{"compound": "Zr2S3Se", "space_group": "C2/m", "method": "r2SCAN+rVV10", "hole mass (harmonic mean over directions) [m_e]": 0.358}
{"compound": "NiCo2Fe4Mn", "space_group": "I4/mmm", "system": "V_Ni^{0} defect, supercell of 32 atoms", "method": "PBEsol+DMFT", "largest lasting moment of a d shell in the paramagnet [μB]": 2.849, "largest instantaneous moment of a d shell [μB]": 3.231}
{"compound": "AgAu8Pd2", "system": "(110)-oriented film, thickness t ≈ 8 Å (ordered-cell indices), Ni substitution at the outermost Au sites", "method": "r²SCAN", "remark": "doubtful", "work function [eV]": 4.83}
{"compound": "MnTl2SiSe4", "space_group": "I-42m", "method": "HSE", "remark": "not the ground state", "computed widest gap near the Fermi level [eV]": 1.029, "computed gap between filled and empty levels [eV]": 1.029, "largest spin moment on one atom [μB]": 4.544}
{"compound": "Mg3Zn3S5Se", "space_group": "Cm", "system": "(010) surface, 17.7 Å film", "method": "HSE12", "computed smallest direct gap [eV]": 4.024}
{"compound": "B11 AuTi", "system": "Mo_Ti defect, 1-in-16 replacement", "method": "r²SCAN", "density of states within about 0.4 eV of the Fermi level [states/eV per atom]": 0.562}
{"compound": "Ag2AuSn", "space_group": "Cmcm", "method": "SG4", "remark": "doubtful: it includes the strain energy of another functional's geometry", "formation energy [eV/atom]": -0.04}
{"compound": "YClBr2", "space_group": "C2/m", "method": "rVV10", "hole mass (harmonic mean over directions) [m_e]": 1.364, "shear modulus (Hill average) [GPa]": 5.85, "Young's modulus (Hill average) [GPa]": 15.15, "Poisson's ratio (Hill average)": 0.295}
{"compound": "HgCu2GeSe2Te2", "space_group": "C2", "system": "Tl_Hg defect, 1-in-4 replacement", "method": "GGA-PBEsol", "substitution energy [eV]": 0.37}
{"compound": "Fr2HCl", "space_group": "R-3m", "system": "(11-20) face, film thickness 14.2 Å", "method": "r²SCAN", "surface energy [J/m2]": 0.19}
{"compound": "Ga8Cu4Y", "space_group": "C2/m", "system": "V_Cu^{0} defect, 26-site supercell, all Δμ = 0 relative to the elemental phases", "method": "PET-OMAD-S (machine-learned potential)", "formation energy [eV]": 0.19}
{"compound": "AuCs3Ge4", "space_group": "Pmmn", "system": "(100) face, film thickness 14.2 Å", "method": "HSE", "computed band gap [eV]": 0.91}
{"compound": "ordered In0.1Al0.9Sb", "space_group": "P1", "system": "Ti_Al defect (site 9 of 9), 1-in-18 replacement", "method": "rVV10", "computed gap between filled and empty levels [eV]": 0.000}
{"compound": "InGaP2", "space_group": "P1", "system": "Ru substituting for Ga (site 1 of 2), 1 in 8", "method": "GGA-PBEsol", "remark": "doubtful", "net spin moment of the cell [μB]": 0.484, "largest spin moment on one atom [μB]": 0.174}
{"compound": "GaCo2Hf", "space_group": "P4/mmm", "system": "Al_Co defect, 1-in-16 replacement", "method": "r²SCAN", "remark": "doubtful: the average over energy may be far from the value at the Fermi level itself, and can even change the other way", "density of states within about 0.4 eV of the Fermi level [states/eV per atom]": 0.613}
{"compound": "Ga2Ti6O", "space_group": "Fm-3m", "method": "HSE", "computed band gap [eV]": 0.35}
{"compound": "CoLaGe3", "space_group": "I4mm", "system": "Sn_Ge defect (5-fold site), 1-in-15 replacement", "method": "GGA-PBEsol", "substitution energy [eV]": 0.58}
{"compound": "Zr4AuN3", "space_group": "P63/mmc", "system": "neutral N vacancy (site 2 of 2), 48-atom cell, from the pure elements", "method": "HSE", "remark": "doubtful: it includes the strain energy of another functional's geometry", "formation energy [eV]": 3.84}
{"compound": "ordered Hf0.5Zr0.5Pt8", "space_group": "C2/m", "method": "MACE-MPA-0 (machine-learned potential)", "shear modulus (Hill average) [GPa]": 72.69, "Young's modulus (Hill average) [GPa]": 198.1, "highest zone-centre vibration of the computed cell [cm⁻¹]": 201.9, "energy of mixing from HfPt8 and ZrPt8 in the I4/mmm structure [meV/atom]": 0.177, "Poisson's ratio (Hill average)": 0.363, "longitudinal speed of sound in a polycrystal [km/s]": 4.163}
{"compound": "Al2RhRu2Nb", "space_group": "P4mm", "system": "(110) face, film thickness 6.5 Å", "method": "GAM", "density of states within about 0.2 eV of the Fermi level [states/eV per atom]": 0.738}
{"compound": "ordered InAs0.5Sb0.5", "space_group": "I-42d", "method": "GGA-PBEsol", "shear modulus (Hill average) [GPa]": 23.21, "Young's modulus (Hill average) [GPa]": 60.08, "elastic constant C11 [GPa]": 69.37, "elastic constant C12 [GPa]": 38.34, "elastic constant C13 [GPa]": 38.57, "elastic constant C33 [GPa]": 68.08}
{"compound": "Bi2CuK5", "space_group": "R-3m", "method": "GGA-PBEsol", "shear modulus (Hill average) [GPa]": 4.39, "Young's modulus (Hill average) [GPa]": 12.01, "elastic constant C11 [GPa]": 29.25, "elastic constant C12 [GPa]": 12.56, "elastic constant C13 [GPa]": 3.47, "elastic constant C33 [GPa]": 39.99}
{"compound": "PtTe", "space_group": "P63/mmc", "system": "Mn_Pt defect, 1-in-16 replacement", "method": "r²SCAN", "density of states within about 0.4 eV of the Fermi level [states/eV per atom]": 0.504, "spin polarisation near the Fermi level [%]": 0.45, "net spin moment of the cell [μB]": 4.345, "largest spin moment on one atom [μB]": 4.138}
{"compound": "Al3PtRu4Ti2", "space_group": "R3m", "system": "V_Ru^{0} defect (site 2 of 4), supercell of 30 atoms", "method": "HSE", "density of states within about 0.4 eV of the Fermi level [states/eV per atom]": 0.270}